First-principles data

Compound; Method; Remark; n at 1550 nm
non-crystalline Ge40Se55Te5; r²SCAN with HSE06's shift; a learned potential made the glass; 2.879
amorphous Sb36Ge22P11S31; r²SCAN with HSE06's shift; a learned potential made the glass; 4.213
non-crystalline Sb5Te56S39; r²SCAN with HSE06's shift; a learned potential made the glass; 4.164
non-crystalline As10Se80Te10; r²SCAN with HSE06's shift; a learned potential made the glass; 2.971
non-crystalline Ge50P15S35; r²SCAN with HSE06's shift; a learned potential made the glass; 3.803
amorphous Ge25Te60S15; r²SCAN with HSE06's shift; a learned potential made the glass; 3.793
non-crystalline Ge17Se50Te33; r²SCAN with HSE06's shift; a learned potential made the glass; 3.162
amorphous Ge27Te51Se22; r²SCAN with HSE06's shift; a learned potential made the glass; 3.676